DFT results

At the LDA (VWN) level, ZrTiWSi2 (space group Cmmm) (remark: doubtful: it includes the strain energy of another functional's geometry) shows a formation energy referenced to the P4/mbm phases of Ti2WSi2 and Zr2WSi2 of 26.93 meV/atom.
At the TM level, SrRhCoO6 (space group P312, #149) shows a DOS within ~0.4 eV of E_F of 0.522 states/eV per atom, a spin polarisation in the vicinity of the Fermi level of -38.11 % and a maximum local spin moment of 1.078 Bohr magnetons.
At the v2-sregTM level, a (110) slab of Hf2ZnIn (~8 Å thick) shows an E_vac − E_F of 4.0 eV.
According to HSE06, Si(Ga) in In2GaP3 (space group Pmn21, #31) (site fraction 1/4) (remark: doubtful: it includes the strain energy of another functional's geometry) has a substitutional energy of 1.7 eV.
According to EV93, Zn substituting for Mg (4-fold site) in Mg2ScCu (space group P4mm) (5% Zn) has a DOS within ~0.4 eV of E_F of 0.621 states/eV per atom.
According to HSE06, Pd(Ir) (site 3 of 4) in Hf2ZrIr9 (space group P4/mmm, #123) (dopant: Pd, 2.78%) (remark: doubtful: the k-mesh, or the interpolation on it, may be too coarse) has a DOS within ~0.4 eV of E_F of 0.465 states/eV per atom.
According to HSE03, a two-dimensional crystal of CrMn3Te8 (space group R-3m, #166) (layer count 1) has a maximum local spin moment of 3.900 Bohr magnetons.
At the r²SCAN level, In(i)⁰ in Au4In4Bi3Sb (space group Cm, #8) (vs. pure elements, 36 atoms/cell) (remark: doubtful: it includes the strain energy of another functional's geometry) shows a defect formation enthalpy ΔH_f of 1.7 eV.
According to PET-OMat-S+D3(BJ) (machine-learned potential), a two-dimensional crystal of LaH2Cl (space group R-3m, #166) (layer count 1) has a cleaving energy of 0.3 J/m2.
According to vdW-DF, the (11-20) surface of CaPtP (space group P-6m2) (16.1 Å film) has a DOS within ~0.2 eV of E_F of 0.522 states/eV per atom.
According to PBEsol, Li2SiSe3 (space group Cmc21, #36) has an atomic volume of 23 Å^3/atom.
At the PBEsol level, the (110) Sc4O surface (space group Cmce, #64) (film thickness 8.4 Å) shows an avg. NN distance r_NN of 2.152 angstrom, a z_max − z_min of the slab's atomic positions of 7.104 angstrom and a shortest interatomic distance d_min of 2.049 angstrom.
At the rMS-RPBEl level, the (100) LaCuCoP2 surface (space group I-4m2, #119) (film thickness 3.9 Å) shows a DOS within ~0.2 eV of E_F of 0.420 states/eV per atom.
According to LDA, the (110) ZnO surface (space group I4cm, #108) (film thickness 9.0 Å) has a VBM depth below vacuum of 6.3 eV. Measurements on ZnO (P63mc) find an ionisation energy of 7.82 eV (photoemission threshold).
At the MACE-MPA-0+D3(BJ) (machine-learned potential) level, Mg2VI6 (space group C2/m) (remark: without LO-TO splitting) shows a highest-frequency Γ mode without LO–TO splitting of 257 cm⁻¹.
At the HSE06 level, In(Sb)⁰ in ordered InP0.75Sb0.25 (space group Pmm2, #25) (periodic cell with 32 atoms) shows a calculated maximum bandgap in the neighbourhood of the Fermi energy of 0.341 eV and a calculated HOMO-LUMO energy gap ΔE_HL of 0.341 eV.